First-principles data

bare Cu(111) surface, surface Cu atom (bonded to 9 Cu, and to Ta of the adsorbate; 0.1 Å below the adsorbate-free surface's top heavy atom) beside the adsorbed product of the step TaCl5 → TaCl4* + Cl*, adsorbate coverage of 1.14 per nm²; RPBE ΔSCF on r2SCAN+rVV10 geometries (remark: its lab check passed, but had no case like this; the product may have lower forms); Cu 2p3/2 BE (vs. EF, one-point calibration to experiment): 933.22 eV; Cu 2p3/2 core-level shift with respect to the substrate line: 0.41 eV